Computed values

Sr2CrReO6 (Fm-3m) (+2.4% biaxial strain in the (110) plane) was studied in LDA (VWN) (remark: doubtful), where its D(E) averaged from about 0.2 eV below to about 0.2 eV above EF equals 0.552 states/eV per atom.
hexagonal VSiC2 (P63mc) (5 GPa) was studied in PW91, where its D(E) averaged from about 0.2 eV below to about 0.2 eV above EF equals 0.522 states/eV per atom.
Ag2Ta2P3Cl3 (Amm2) was studied in WC, where its D(E) averaged from about 0.2 eV below to about 0.2 eV above EF equals 0.524 states/eV per atom.
Within GGA-PBEsol, In (Im-3m) (+1% uniaxial strain along [111]) is found to have a D(E) averaged from about 0.2 eV below to about 0.2 eV above EF of 0.451 states/eV per atom, an average band velocity magnitude at EF of 15.29 10⁵ m/s, a ΔE vs. the undeformed cell of 0.366 meV atom⁻¹ and a uniaxial tensile stress (negative in compression) of 0.361 GPa.